DFT results

monoclinic GeSeS [P2$_{1}$/c]
functional: r2SCAN+rVV10
energy above hull: 7 meV/atom
cohesive energy: 3.62 eV/atom
density: 3.95 g/cm³
experiment: GeSeS (α): density = 4 g/cm³

orthorhombic MnRhO$_{4}$ [Cmmm]
functional: r2SCAN+U
colour CIELAB (L*): 65
colour CIELAB (a*): 2
colour CIELAB (b*): 0.00
colour CIELAB (C*): 2